Simulation summary

1. In2O(AsO4) in P-1: r2SCAN meta-GGA bulk modulus K 91 GPa
2. Sr2Fe2O5 in Ima2: r2SCAN+U average atomic basin volume of strontium from Bader analysis 16.1 Å³, average atomic basin volume of iron from Bader analysis 9.1 Å³, average atomic basin volume of oxygen from Bader analysis 14.4 Å³